According to optB86b-vdW on r²SCAN geometries, Na migration by the vacancy mechanism in Ir in Fm-3m (on Ir's site, paired with a vacancy of Ir) (remark: the same calculation in r2SCAN missed its lab check on differences between solutes) has an activation energy for diffusion including vacancy formation, thermal equilibrium vacancies of 4.16 eV and an activation energy of diffusion at a fixed vacancy concentration of 2.41 eV.

At the r²SCAN on HSE06 geometries level, a hafnium–oxygen divacancy (Vac_Hf–Vac_O) in monoclinic HfO2 in P2_1/c (charge -1, spin 1/2, on the O site with 3 Hf at a mean 2.08 Å, about C1 symmetry, nucleus: O with 3 Hf at 2.04 to 2.11 Å, 2.55 Å from the atom with the most spin) (remark: this charge is never the stable one) shows a spin-up minus spin-down electron count in the atom's Voronoi cell of 0.021 electrons.

According to HSE06+D3(BJ), an S vacancy near the a-SiO2/monolayer-MoS2 interface (1.5 Å into the monolayer MoS2 from interface 2, at a site bonded to 3 Mo) (remark: one site in one model) has a M_tot (spin) for charge state 0 of 0.00 Bohr magnetons and a shortest Mo–Mo internuclear distance across the vacancy with defect charge q = 0 of 3.08 Å.

At the r²SCAN+rVV10 level, one Kr atom in organosilicate glass (SiCOH) with two methyl groups to three Si (modelled as Si27C18O45H54) (at one cell's lowest site, centred 3.12 Å from the nearest atom of the undisturbed glass, closest contact Kr to H 3.15 Å) (remark: not checked against measurements; the glass is a bond-switching model) shows a dissolution energy (referenced to the free gas, negative if favorable) of -0.23 eV and a zero-point vibrational energy (ZPVE) correction to the solution energy of 0.00 eV.